DFT results

Formula, Symmetry, System, Theory, Result
Sc2NbSb, P4/mmm, -, PBEsol, lowest optical phonon at the zone centre (negative if imaginary) 135.7 cm⁻¹
InNiPtMg, F-43m, +2% uniaxial strain along [111], optB88-vdW, "density of states within about 0.2 eV of the Fermi level 0.529 states/eV per atom; mean Fermi velocity 6.591 10⁵ m/s; energy relative to the unstrained cell 3.147 meV/atom; uniaxial stress, positive in tension 3.035 GPa"
U2NiHgSn2, P-6m2, -, PBEsol, volume 20.6 Å³ per atom
Pd4NiCo, Amm2, -, PET-OMat-S (machine-learned potential), shear modulus (Hill average) 46.45 GPa; Young's modulus (Hill average) 127.3 GPa; Poisson's ratio (Hill average) 0.370; longitudinal speed of sound in a polycrystal 4.588 km/s; transverse speed of sound in a polycrystal 2.083 km/s; elastic Debye temperature 289.8 K